With DFT (LDA), we obtain for Co3Al2Ga (P-3m1) (remark: doubtful: it includes the strain energy of another functional's geometry) an excess enthalpy over a mechanical mixture of Pm3̄m CoAl and Pm3̄m CoGa of -2.697 meV atom⁻¹.